According to r²SCAN, the (110) surface of Hf2NiAg3 (P4mm) (4.8 Å film) has a work function φ of 4.4 eV.

At the BLYP level, the Mo₁₃V₂(001) surface (P1̄) (thickness t = 12.7 Å) shows a work function φ of 2.9 eV.

According to optB86b-vdW, the Ag₂CSc₂(101̄1) surface (R3̄m) (thickness t = 11.2 Å) (remark: doubtful: the cells may differ in a second way, such as a distortion that only some of them made, so their differences needn't come from the stated change) has a work function φ of 3.1 eV.

According to vdW-DF2, the (110) surface of RhPd8 (I4/mmm) (17.4 Å film) has a work function φ of 5.5 eV.

At the BLYP level, the Pd₂Pt₃Zn₄(112̄0) surface (P3̄m1) (thickness t = 4.3 Å) shows a work function φ of 4.5 eV.

According to r²SCAN, the CrIr₂Pd(112̄0) surface (R3̄m) (thickness t = 13.4 Å) has a work function φ of 4.7 eV.

At the PBEsol level, the (110) surface of Ca5Mg4Y (P4/mmm) (10.9 Å film) shows a work function φ of 3.0 eV.

According to HSE06, the PtTi(110) surface (P4/mmm) (thickness t = 5.9 Å) has a work function φ of 4.4 eV.

At the HSE06 level, the Ir₅Rh₄(001) surface (I4/mmm) (thickness t = 3.8 Å) shows a work function φ of 5.4 eV.

At the HSE06 level, the MgO₈Ti₄(001) surface (F4̄3m) (thickness t = 8.4 Å) shows a work function φ of 3.2 eV.

According to PBEsol, the Au₂GaLaSn(100) surface (P4/nmm) (thickness t = 6.8 Å) has a work function φ of 4.0 eV.

At the PBEsol level, the FePt₅(110) surface (P4/mmm) (thickness t = 7.7 Å) shows a work function φ of 5.5 eV.

According to PBEsol, the cubic GaSe₈V₄(001) surface (thickness t = 10.0 Å) has a work function φ of 5.1 eV.

According to r²SCAN, a (112̄0)-oriented film of AsAuSn (film thickness ~8 Å, plane indexed on the ordered lattice, Hg replacing the outermost Au atoms) has a work function φ of 4.2 eV.

At the LDA level, the AgPtSc(001) surface (P4/nmm) (thickness t = 8.7 Å) shows a work function φ of 5.0 eV.

According to r²SCAN+SOC, the LaP₂Y(112̄0) surface (R3̄m) (thickness t = 10.2 Å) has a work function φ of 3.5 eV.

At the r²SCAN level, the InPtY₂(110) surface (P4/mmm) (thickness t = 7.5 Å) shows a work function φ of 3.5 eV.

At the PBEsol level, the Rh₈Ta(100) surface (I4/mmm) (thickness t = 8.1 Å) shows a work function φ of 4.6 eV.

According to vdW-DF2, the (010) surface of CoAsS (cobalt sulfarsenide) (Pmn2₁) (thickness t = 18.1 Å) has a work function φ of 4.6 eV.

At the OFR2 level, a sheet of NbWMoSe6 (Cm) (1 layer) shows a work function φ of 5.3 eV.

According to vdW-DF2, a (100)-oriented film of Ag₄Mg₂Sr (film thickness ~11 Å, plane indexed on the ordered lattice, Au replacing the outermost Ag atoms) has a work function φ of 4.6 eV.

At the r²SCAN level, a (112̄0)-oriented film of CaIrLa₂ (film thickness ~8 Å, plane indexed on the ordered lattice, Sr replacing the outermost Ca atoms) shows a work function φ of 2.8 eV.

At the HSE06 level, the Au₄InSn₂(010) surface (Pbam) (thickness t = 5.2 Å) shows a work function φ of 4.2 eV.

According to MS1, the In₃O₂Y₆(101) surface (I4/mmm) (thickness t = 4.6 Å) has a work function φ of 2.6 eV.